Calculated properties

We ran GGA-PBE on the (100) facet of ordered CdSe0.6Te0.4 [Imm2, #44] (9.0 Å thick film) and found that its ionization energy is 5.5 eV.
When the (110) facet of CsCl-type CsI (9.9 Å thick film) is calculated with revPBE+D3, the ionization energy is 4.8 eV. Experiment gives CsI (Pm-3m) an ionisation energy of 6.45 eV (photoelectric threshold).